Computed values

Calculations on Co₃Fe₂ [R3̄m, #166] with PBEsol yield an average volume per atom of 10.8 Å^3/atom. With PBEsol, we obtain for the Au₃Sc (001) surface [Pmmn, #59] (10.0 Å thick film) a DOS near EF (about ±0.2 eV) of 0.459 states/eV per atom. Calculations on InYSeS₂ [Cm, #8] with PET-MAD-S 1.6+D3(BJ) (machine-learned potential) yield an enthalpy of mixing ΔH_mix from the P3m1 end members YInSe₃ and YInS₃ of 28.13 meV/atom. Calculations on a W-for-Mo substitution in Al₁₂Mo [Im3̄, #204] (site fraction 1/4) with HSE12s (remark: doubtful) yield a DOS near EF (about ±0.4 eV) of 0.259 states/eV per atom. Calculations on MnCdAl4O8 [F-43m] with LDA+U yield a harmonic mean of the directional hole effective masses of 1.162 m0 and a largest local magnetic moment (spin contribution) of 4.583 Bohr magnetons. When Ge (Fd-3m) is measured, the longitudinal speed of sound is 5.32 km/s, the transverse speed of sound is 3.1 km/s (293 K) and the Debye temperature is 375 K (0 K, from elastic constants). With PET-OMAD-S (machine-learned potential), we obtain for Ge (germanium) a polycrystalline P-wave velocity of 4.681 km/s, a transverse acoustic velocity vT in polycrystalline form of 2.731 km/s and a Debye temperature from elastic constants of 318.0 K. Calculations on a Fe-for-Pt substitution in PtRhSi [F4̄3m, #216] (site fraction 1/8) with LDA yield a DOS near EF (about ±0.4 eV) of 0.467 states/eV per atom, a spin polarization near EF of -28.02 %, a M_tot per cell of 1.528 Bohr magnetons and a largest local magnetic moment (spin contribution) of 1.643 Bohr magnetons. Calculations on ScIn2GaN4 [R3m] with revPBE0 yield a theoretical maximum bandgap in the neighbourhood of the Fermi energy of 3.038 eV and a theoretical energy of the lowest unoccupied state relative to the highest occupied state of 3.038 eV. With r2SCAN, we obtain for CaLa2Se4 [I-42d] a theoretical maximum bandgap in the neighbourhood of the Fermi energy of 2.222 eV and a theoretical energy of the lowest unoccupied state relative to the highest occupied state of 2.222 eV. With r2SCAN, we obtain for CdHg6SeTeS5 [Cm] a mean bond length at the Te site for 4-fold coordination of 2.807 Å and a mean bond length at the S site for 4-fold coordination of 2.576 Å. With HISS, we obtain for the Al₂InAsSb₂ (010) surface [Imm2, #44] (6.5 Å thick film) a theoretical energy band gap of 0.91 eV. Calculations on Ca₄SrBaP₄ [C2/m, #12] with PBEsol (remark: doubtful: it relaxed to a cell whose proportions differ from the given one's by over 8%) yield an average volume per atom of 28.9 Å^3/atom.